Simulation summary

- ordered In0.875Ga0.125P0.75As0.25 (P3m1), lead incorporated on the indium sublattice (Pb(In)) (site 7 of 7), 1 in 21: HSE06 theoretical width of the largest electronic gap close to E_F 0.224 eV, theoretical gap between the highest occupied and lowest unoccupied levels 0.000 eV
- MgSeO4 (I-4), V substituting for Se, 1 in 8: PBEsol theoretical width of the largest electronic gap close to E_F 3.727 eV, theoretical gap between the highest occupied and lowest unoccupied levels 0.000 eV
- Mg3Cd3Se4Te2 (P1), neutral Te vacancy (next to 2 Cd and 2 Mg), 24-atom cell: vdW-DF3-opt1 theoretical width of the largest electronic gap close to E_F 0.961 eV, theoretical gap between the highest occupied and lowest unoccupied levels 0.961 eV
- weissbergite (TlSbS2) (P-1), phosphorus incorporated on the sulfur sublattice (P(S)) (site 4 of 4), 1 in 16: HSE06 theoretical width of the largest electronic gap close to E_F 0.922 eV, theoretical gap between the highest occupied and lowest unoccupied levels 0.000 eV; vs measured: undoped TlSbS2 (P-1): band gap 1.67 eV (direct)
- In6P5As (P-4m2), Si substituting for P (site 3 of 3), 1 in 10: HSE06 theoretical width of the largest electronic gap close to E_F 0.889 eV, theoretical gap between the highest occupied and lowest unoccupied levels 0.000 eV
- CsGeBiBr6 (P312): r2SCAN+rVV10 theoretical width of the largest electronic gap close to E_F 3.034 eV, theoretical gap between the highest occupied and lowest unoccupied levels 3.034 eV
- ordered Cd0.625Zn0.375Se (P3m1), neutral selenium monovacancy (V(Se)) (site 1 of 8), 48-atom cell: HSE06 theoretical width of the largest electronic gap close to E_F 1.551 eV, theoretical gap between the highest occupied and lowest unoccupied levels 1.551 eV
- Na3Ca2TaO6 (Fddd), N substituting for O (site 1 of 2), 1 in 12: r2SCAN theoretical width of the largest electronic gap close to E_F 2.604 eV, theoretical gap between the highest occupied and lowest unoccupied levels 1.282 eV
- Pb3Sn2S2Se3 (R3m): HISS theoretical width of the largest electronic gap close to E_F 0.604 eV, theoretical gap between the highest occupied and lowest unoccupied levels 0.604 eV
- chalcopyrite CuBSe2 (I-42d), P substituting for Cu, 1 in 8: r2SCAN (remark: doubtful) theoretical width of the largest electronic gap close to E_F 1.001 eV
- AgIn5S4Se4 (P-42m), zinc incorporated on the indium sublattice (Zn(In)) (next to 2 S and 2 Se), 1 in 10: MS1 (remark: doubtful: the moment doesn't fit the electron count, so bands are partly filled on this k-mesh) theoretical width of the largest electronic gap close to E_F 0.568 eV, theoretical gap between the highest occupied and lowest unoccupied levels 0.000 eV
- AgTaO3 (R-3c): TASK theoretical width of the largest electronic gap close to E_F 2.639 eV, theoretical gap between the highest occupied and lowest unoccupied levels 2.639 eV
- cation-ordered rock-salt Li3NbO4, lead incorporated on the lithium sublattice (Pb(Li)), 1 in 12: mBJ theoretical width of the largest electronic gap close to E_F 2.691 eV, theoretical gap between the highest occupied and lowest unoccupied levels 0.561 eV
- BaAg2SiSe2Te2 (C2), neutral silicon monovacancy (V(Si)), 32-atom cell: PBEsol theoretical width of the largest electronic gap close to E_F 0.539 eV, theoretical gap between the highest occupied and lowest unoccupied levels 0.539 eV
- Sr2FeAs2O6 (C2/m), neutral oxygen monovacancy (V(O)) (3-fold site), 33-atom cell: PBEsol theoretical width of the largest electronic gap close to E_F 0.288 eV, theoretical gap between the highest occupied and lowest unoccupied levels 0.047 eV
- ordered Ge0.4Si0.6 (I-4m2), arsenic incorporated on the silicon sublattice (As(Si)) (site 2 of 3), 1 in 18: WC theoretical width of the largest electronic gap close to E_F 0.290 eV, theoretical gap between the highest occupied and lowest unoccupied levels 0.000 eV